Calculated properties

| Crystal | Space group | System | Theory | Remark | Result |
|---|---|---|---|---|---|
| rhombohedral SrLa3Rh8 | R3m | - | r²SCAN | - | length of lattice vector a 5.419 Å; unit cell dimension c 26.52 Å |
| orthorhombic YAlN2 | Pna21 | (010) face, 7.0 Å thick | r2SCAN+D3(BJ)-ATM | - | valence band maximum below the vacuum level 4.07 eV |
| monoclinic Ta2RuSi2 | C2/m | (100) face, 8.6 Å thick | GGA-PBEsol | - | E_surf 2.53 J/m² |
| BaCu2HfSe4 | I222 | (001) surface, 12.7 Å film | r²SCAN | - | valence band maximum below the vacuum level 5.27 eV |
| cubic Ta3Mn | Pm-3n | neutral Ta-on-Mn antisite (Ta_Mn), cell size N_atoms = 32 | AM05 | - | density of states N(E) averaged over approximately E_F ± 0.4 eV 1.062 states/eV per atom |
| tetragonal ordered TaW0.5Mo0.5 | P4/mmm | - | PET-MAD-S 1.6 (machine-learned potential) | without LO-TO splitting | ω_max(Γ) 210 cm-1 |
| tetragonal ScTi2Al4 | I4/mmm | Zr-for-Ti substitution (Zr_Ti), substituted fraction x = 1/8 | r²SCAN | - | substitution energy E_sub 0.25 eV |
| Y3Cu4Ge4 | Immm | - | r²SCAN | - | E_f -0.70 eV atom⁻¹ |
| tetragonal Pb4SnSeTe4 | I4mm | (110) face, 12.7 Å thick | HSE | - | calculated direct band gap 1.106 eV |
| Ba5SSe4 | Immm | - | HISS | doubtful | electron effective mass m* 0.41 m_0 |
| CaMnCl6 | C2 | sheet, 1 layer | HISS | - | calculated electronic band gap 2.96 eV |
| Zr2MnPt9 | P4/mmm | neutral N interstitial, 24-atom cell | GGA-PBEsol | doubtful: the result may have an error that comes from the set-up or the analysis | largest local spin magnetic moment μ_spin 3.398 Bohr magnetons |